With RS-DDH, we obtain for cubic PbTiO3 (space group Pm-3m) a strong optical absorption onset E_onset at 10 μm⁻¹ of 3.653 eV, a reflectance R at λ = 589 nm of 22.14 %, an index of refraction at 589 nm of 2.777, an optical constant k at λ = 589 nm of 0.000, an index of refraction at 193 nm of 2.614 and an optical constant k at λ = 193 nm of 1.832. When PbTiO3 (P4mm) is measured, the refractive index is 2.6977 (at 589 nm). Calculations on BaCdO2 (space group P4/nmm) (on the lattice of BaZnO2) with DFT-HSE06 yield a strong optical absorption onset E_onset at 10 μm⁻¹ of 4.693 eV, a reflectance R at λ = 589 nm of 12.08 %, an index of refraction at 589 nm of 2.066, an optical constant k at λ = 589 nm of 0.000, an index of refraction at 193 nm of 2.422 and an optical constant k at λ = 193 nm of 0.464.